Simulation summary

We ran r²SCAN+rVV10 on the reaction HfCl4 → HfCl3* + Cl* at a full inhibitor layer of (dimethylamino)trimethylsilane (bound by SiMe3(NMe2) → SiC4H12N* + CH3*; 0.9 per nm²) on bare noncrystalline Al2O3 (1.11 nm² cell) (remark: an unconfirmed saddle; one patch of a glass that a learned potential made) and found that its net Bader charge of the reacting Al atom at the TS is 2.58 e, its net Bader charge of the reacting O atom at the TS is -1.71 e, its net Bader charge of the reacting Hf atom at the TS is 2.55 e and its net Bader charge of the reacting Cl atom at the TS is -0.70 e.
We ran r²SCAN+rVV10 on the etch step *AlCl2 + Cl2(g) → *AlCl2-Cl + Cl (on 1 Al and 1 N) (Cl2 splitting its Cl-Cl bond; once the site has reacted with 2 Cl2) on bare AlN(10-10) (0.93 nm² cell) (remark: the saddle covers only a later part of the step) and found that its Bader charge of the reacting Al at the TS is 2.49 e and its Bader charge of the reacting N at the TS is -1.61 e.
When the ligand transfer F* + Si(CH3)4 → CH3* + SiF(CH3)3, which hands CH3 to a top Al atom (originally bonded to 4 F and 2 O) on amorphous AlOF (1.39 nm² cell) is calculated with r²SCAN+rVV10 (remark: one site of one small amorphous model; the starting site has a lower form), the Bader charge of the reacting Al at the TS is 2.57 e, the Bader charge of the reacting F at the TS is -0.91 e, the Bader charge of the reacting Si at the TS is 2.90 e and the Bader charge of the reacting C at the TS is -0.59 e.
When the reaction AlMe2(OiPr) → AlMe2* + OiPr* (AlMe2(OiPr) = isopropoxodimethylaluminium) on bare Mo(110) slab (1.12 nm² cell) is calculated with r²SCAN+rVV10 (remark: other bonds change too), the net Bader charge of the reacting Al atom at the TS is 1.71 e and the net Bader charge of the reacting O atom at the TS is -1.23 e.